α-cristobalite SiO2(101) with a single-silanol density of 4.9 nm⁻², reaction Ge-O-H* + AlMe3 → Ge-O-AlMe2* + CH4 (next cycle's ligand exchange; following O-H* + GeCl4 → O-GeCl3* + HCl and then O-GeCl3* + H2O → O-GeCl2(OH)* + HCl and then O-GeCl2(OH)* + H2O → O-GeCl(OH)2* + HCl and then O-GeCl(OH)2* + H2O → O-Ge(OH)3* + HCl; the grafted Ge is bonded to one O of the surface), 1.63 nm² cell by HSE06-D3(BJ)//r2SCAN+rVV10 with a ωB97M-V cluster correction (remark: not checked against measurements) -> adsorption energy before reaction (negative if bound) -1.20 eV, reaction energy (from the separated reactants to the separated products) -2.02 eV, reaction energy (from the separated reactants to the adsorbed products, before desorption) -2.30 eV, desorption energy of the gaseous product 0.29 eV